Compound  Space group  System  Method  Remark  Result
Hf2Cr3Mn  R-3m  -  optPBE-vdW  -  density of states within about 0.2 eV of the Fermi energy 0.734 states/eV per atom
ordered Hf1.5Ti0.5Pd  P4mm  -  HSE06  -  density of states within about 0.2 eV of the Fermi energy 0.510 states/eV per atom
InGa2BSb4  R3m  -  HISS  -  density of states within about 0.2 eV of the Fermi energy 0.028 states/eV per atom
ZrAuCu2  Pmm2  on the lattice of ZrAuAg2  MS2  -  density of states within about 0.2 eV of the Fermi energy 0.603 states/eV per atom; average band velocity magnitude at EF 4.701 10⁵ m/s
Ir4Ni  R-3m  -3% biaxial strain in (0001), no Poisson relaxation  r2SCAN+rVV10  -  density of states within about 0.2 eV of the Fermi energy 1.016 states/eV per atom; total energy per atom referenced to zero strain 75.51 meV atom⁻¹; mean in-plane stress σ∥ (positive = tensile) -32.72 GPa
Ca3Zn  Pm-3m  -  r2SCAN  -  density of states within about 0.2 eV of the Fermi energy 1.107 states/eV per atom
ScNi2Al  P4/mmm  -  mBEEF  -  density of states within about 0.2 eV of the Fermi energy 0.629 states/eV per atom; average band velocity magnitude at EF 4.560 10⁵ m/s
ScCu2Sn3  P6/mmm  on the lattice of ScCu2Al3  r2SCAN  -  density of states within about 0.2 eV of the Fermi energy 0.423 states/eV per atom
Ag2RuBr6  Fm-3m  on the lattice of K2RuBr6  LDA  -  density of states within about 0.2 eV of the Fermi energy 0.554 states/eV per atom; spin polarization P close to the Fermi level -67.78 %; max. atomic spin moment ms 1.225 μ_B
HfIn3N4  Pm-3m  biaxial ε∥ = -0.8%, (110) plane  LDA  -  density of states within about 0.2 eV of the Fermi energy 0.262 states/eV per atom
NbRuPd  P63/mmc  -  WC  -  density of states within about 0.2 eV of the Fermi energy 0.705 states/eV per atom
ordered W0.375Mo0.625  P4/mmm  -  AM05+SOC  doubtful  density of states within about 0.2 eV of the Fermi energy 0.503 states/eV per atom
TaO  R-3m  lattice fixed to that of VO  TM  -  density of states within about 0.2 eV of the Fermi energy 0.346 states/eV per atom; average band velocity magnitude at EF 9.531 10⁵ m/s
CaCu4P2  R-3m  +1% biaxial strain in (0001), no Poisson relaxation  PBEsol  -  density of states within about 0.2 eV of the Fermi energy 0.204 states/eV per atom; total energy per atom referenced to zero strain 2.678 meV atom⁻¹; mean in-plane stress σ∥ (positive = tensile) 2.898 GPa
LaCu2Zn2  I4/mmm  biaxial ε∥ = +1%, (110) plane  BEEF-vdW  -  density of states within about 0.2 eV of the Fermi energy 0.678 states/eV per atom; total energy per atom referenced to zero strain 0.724 meV atom⁻¹; mean in-plane stress σ∥ (positive = tensile) 0.556 GPa
Mg3Ga  Pm-3m  -  WC  -  density of states within about 0.2 eV of the Fermi energy 0.388 states/eV per atom; average band velocity magnitude at EF 10.29 10⁵ m/s